| crystal | space group | system | theory | remark | result |
|---|---|---|---|---|---|
| TiSn$_3$SSe$_7$ | P3m1, no. 156 | phosphorus-on-selenium substitution (site 4 of 7), 1 in 28 | HSE06 | doubtful | total magnetization of the cell 1 Bohr magnetons |
| La$_3$Mn$_2$Sb$_3$O$_{14}$ | R$\bar{3}$m, no. 166 | bismuth-on-antimony substitution, 1 in 6 | PBEsol | - | total magnetization of the cell 18 Bohr magnetons |
| KNa$_2$YI$_6$ | R3, no. 146 | neutral hydrogen interstitial, 30-atom cell | r²SCAN | - | total magnetization of the cell 1 Bohr magnetons; highest spin moment of any atom 0.221 Bohr magnetons |
| W$_2$VSnS$_8$ | Imm2, no. 44 | neutral sulfur vacancy (site 4 of 4), 24-atom cell | HSE06 | - | total magnetization of the cell 2 Bohr magnetons; highest spin moment of any atom 1.185 Bohr magnetons |
| MgZrGe$_2$O$_7$ | C2, no. 5 | neutral hydrogen interstitial, 33-atom cell | r²SCAN+rVV10 | - | total magnetization of the cell 1 Bohr magnetons; highest spin moment of any atom 0.648 Bohr magnetons |
| MgNbRuAl | F-43m | neutral Ru-on-Al antisite, 32-atom cell | SCAN | doubtful | total magnetization of the cell 0.000 Bohr magnetons; highest spin moment of any atom 0.000 Bohr magnetons |
| Tl$_3$TeO$_3$F$_3$ | R3, no. 146 | cadmium-on-thallium substitution (next to 3 F and 3 O), 1 in 9 | PBEsol | - | total magnetization of the cell 1 Bohr magnetons; highest spin moment of any atom 0.188 Bohr magnetons |
| BaHfS$_3$ | Cmmm, no. 65 | niobium-on-hafnium substitution, 1 in 6 | r²SCAN | - | total magnetization of the cell 1 Bohr magnetons; highest spin moment of any atom 0.549 Bohr magnetons |
| Na$_3$CoO$_2$ | P4$_2$/mnm, no. 136 | magnesium-on-sodium substitution (11-fold site), 1 in 24 | PBEsol | - | total magnetization of the cell 15.01 Bohr magnetons; highest spin moment of any atom 1.637 Bohr magnetons |
| ringwoodite (Mg$_2$SiO$_4$) | - | hydrogen-on-oxygen substitution, 1 in 32 | r²SCAN+rVV10 | - | total magnetization of the cell 1 Bohr magnetons; highest spin moment of any atom 0.046 Bohr magnetons |
| GeSi$_4$O$_{10}$ | Cm, no. 8 | fluorine-on-oxygen substitution (site 3 of 7), 1 in 20 | PBEsol | - | total magnetization of the cell 1 Bohr magnetons; highest spin moment of any atom 0.173 Bohr magnetons |
| Cd$_2$SnO$_4$ | Pbam, no. 55 | carbon-on-oxygen substitution (5-fold site), 1 in 16 | PBEsol | - | total magnetization of the cell 2 Bohr magnetons; highest spin moment of any atom 0.865 Bohr magnetons |